First-principles data

hydroxylated α-cristobalite SiO2(101) (single silanols, 4.9 OH/nm²), band of the torsion of OH bonded to Si (mixed with the Si-O stretch of OH bonded to Hf and Si; one mode per cell) at the reacting site after the step O-Hf(OMe)3* → O-HfH(OMe)2* + H2C=O (earlier: Hf(OMe)4 monomer binds at O-H and loses OMe as MeOH), 1.6 nm² cell by r2SCAN+rVV10 (remark: such values missed their lab check in r2SCAN+rVV10; the product may have lower forms) -> harmonic frequency 850 1/cm, harmonic wavenumber with deuterium substituted for hydrogen 603 1/cm